VW intermetallic in Pm-3m by DFT (r2SCAN) -> density 13.53 g cm⁻³, cohesion energy 6.40 eV atom⁻¹, DOS at EF 0.859 per eV per atom
rubidium tin iridium oxide Rb2SnIrO6 in Fm-3m by hybrid DFT (HSE06) -> calculated energy gap 1.50 eV
monoclinic chromium monosulfide by DFT (r2SCAN) -> maximum local magnetic moment 3.31 μ_B, magnetic polarization J 0.00 T, energy gain of the FM state over the most stable alternative spin configuration -104 meV per magnetic atom [measured: ordered moment = 3.4 μB (for Cr, 77 K)]
platinum chromium oxide PtCrO4 in I41md by the RPA on the volume (on r2SCAN's orbitals) -> equilibrium volume V0 within the random phase approximation (RPA) 10.26 Å^3/atom
lanthanum manganese iridium nitride La2MnIrN4 in C2/c by DFT (r2SCAN) (remark: the magnetic order is undecided) -> magnetic moment 0.24 μ_B/atom
(110) low-cristobalite aluminum orthophosphate surface by DFT (r2SCAN) -> E_surf 0.94 J/m²
Sc2Co4H in R3m by DFT (r2SCAN) -> ΔEf -0.23 eV atom⁻¹
manganese tin sulfide MnSnS2 in Pnma by r2SCAN+rVV10 -> maximum local magnetic moment 4.08 μ_B, magnetic polarization J 0.00 T, energy gain of the FM state over the most stable alternative spin configuration -124 meV per magnetic atom
tantalum gold carbide Ta5AuC4 in R-3m by DFT (r2SCAN) -> magnetic moment 0.00 μ_B/atom
ZnCN2 in I-4m2 by r2SCAN+rVV10 -> magnetic moment 0.00 μ_B/atom
La2MnCo17Ge4Si4 in Fmmm by DFT (r2SCAN) (remark: the magnetic order is undecided) -> magnetic moment 0.81 μ_B/atom
strontium nickel arsenide SrNi2As2 in I4/mmm by the RPA on formation and cohesion (on r2SCAN's orbitals) -> RPA cohesive energy 3.81 eV atom⁻¹